Within r²SCAN+rVV10, ScIn₂S₄ (R-3m, no. 166) is found to have a magnetic moment of 0.00 μ_B/atom.
Within r²SCAN, NaCl-type manganese mononitride is found to have a magnetic moment of 0.00 μ_B/atom.
Within r²SCAN, vanadium disilicide (Fddd, no. 70) is found to have a magnetic moment of 0.00 μ_B/atom.
Within HSE06, cubic CdO2 (Pa-3) is found to have a magnetic moment of 0.00 μ_B/atom.
Within r²SCAN, TmRhZn (Pnma, no. 62) (remark: 4f moments left out) is found to have a magnetic moment of 0.00 μ_B/atom.
AcMg₆Zn₄ (P-6m2, no. 187) was studied in r²SCAN, where its magnetic moment equals 0.00 μ_B/atom.
Within r²SCAN+rVV10, ErMn2Ge2 (I4/mmm) (remark: 4f moments left out) is found to have a magnetic moment of 0.00 μ_B/atom.
Within r²SCAN, MoMnB2 (Pmmn) is found to have a magnetic moment of 0.57 μ_B/atom.
Pb3GeO5 (P21) was studied in HSE06, where its magnetic moment equals 0.00 μ_B/atom.
CaCrTi(PO₄)₃ (R3c, no. 161) was studied in r²SCAN+U, where its magnetic moment equals 0.00 μ_B/atom.
Within r²SCAN, Sr₂BiVO₆ (Cmc2₁, no. 36) is found to have a magnetic moment of 0.00 μ_B/atom.
Within r²SCAN+rVV10, KBiCu₂S₃ (P-1, no. 2) is found to have a magnetic moment of 0.00 μ_B/atom.
nickeline (nickel monoarsenide) was studied in GGA-PBEsol, where its magnetic moment equals 0.00 μ_B/atom.
YInTe₂ (R-3m, no. 166) was studied in r²SCAN, where its magnetic moment equals 0.00 μ_B/atom.
Within r²SCAN, HfRh₂Sn₂ (I4/mmm, no. 139) is found to have a magnetic moment of 0.00 μ_B/atom.
Within r²SCAN, Ag₂CdO₄ (I4₁/a, no. 88) is found to have a magnetic moment of 0.00 μ_B/atom.
BaRu3Sn6 (Cmcm) was studied in r²SCAN, where its magnetic moment equals 0.00 μ_B/atom.
Within r²SCAN, LiCo₅Al₆ (Cmmm, no. 65) (remark: the magnetic order is undecided) is found to have a magnetic moment of 0.06 μ_B/atom.
YBi₁₅O₂₄ (Pm, no. 6) was studied in r²SCAN, where its magnetic moment equals 0.00 μ_B/atom.
Cu7PdSb8F48 (C2/m) was studied in r²SCAN (remark: the magnetic order is undecided), where its magnetic moment equals 0.00 μ_B/atom.
Ag₂CdGeSe₄ (I-4, no. 82) was studied in r²SCAN+rVV10, where its magnetic moment equals 0.00 μ_B/atom.
Sr₂ZnSi (P2₁/m, no. 11) was studied in r²SCAN, where its magnetic moment equals 0.00 μ_B/atom.
Within r²SCAN+U, LiV₂O₅ (Pmn2₁, no. 31) is found to have a magnetic moment of 0.00 μ_B/atom.
NiAs-type CuSn (P6₃/mmc, no. 194) was studied in r²SCAN+rVV10, where its magnetic moment equals 0.00 μ_B/atom.
YZr₅N₆ (C2/m, no. 12) was studied in GGA-PBEsol, where its magnetic moment equals 0.00 μ_B/atom.
Within r²SCAN, SrTm₇Ta₈C₁₆ (P-1, no. 2) (remark: 4f moments left out) is found to have a magnetic moment of 0.00 μ_B/atom.
Within r²SCAN+rVV10, MgAsSe₃ (C2/m, no. 12) is found to have a magnetic moment of 0.00 μ_B/atom.
Sn₄SCl₆ (Cm, no. 8) was studied in r²SCAN+rVV10, where its magnetic moment equals 0.00 μ_B/atom.
Ca₄₈HfGe₇O₆₄ (Fm-3m, no. 225) was studied in r²SCAN, where its magnetic moment equals 0.00 μ_B/atom.
calcium molybdenum oxide (P4/nbm, no. 125) was studied in r²SCAN, where its magnetic moment equals 0.00 μ_B/atom.
LaBiO₃ (R3c, no. 161) was studied in HSE06, where its magnetic moment equals 0.00 μ_B/atom.
Within r²SCAN, Rb₅YO₄ (Pmmn, no. 59) is found to have a magnetic moment of 0.00 μ_B/atom.